First-principles data

Formula & Case & Method & Remark & Energy of the parent bulk crystal relative to the bulk monoclinic (P21/c) phase [meV per cation] \\
\hline
unsupported 6-cation-layer (001) slab cleaved from ferroelectric o-HfO$_2$ (Pca21) & polar direction [001], 1×2 periodicity, adsorbed F⁻ (positive face) and F substituting for lattice O (negative face), each at 3 per 52 Å² cell & one-shot HSE06 on r2SCAN+rVV10 orbitals and geometries & not checked against measurements & 71.9 \\
t-Hf$_{0.5}$Zr$_{0.5}$O$_2$ (110) slab in vacuum (P42/nmc, 2 cation layers) & indexed with a = 3.6 Å, b = 3.6 Å, c = 5.2 Å, Hf and Zr on alternating planes, each surface with 2 × (2 F in place of one O) per 26 Å² & r2SCAN on r2SCAN+rVV10 geometries & not checked against measurements & 114.1 \\
unsupported 8-cation-layer (101) slab cleaved from ferroelectric o-ZrO$_2$ (Pca21) & P ∥ c, 3 × (O → 2 F) per face, 37 Å² cell & LDA on r2SCAN+rVV10 geometries & not checked against measurements & 40.1 \\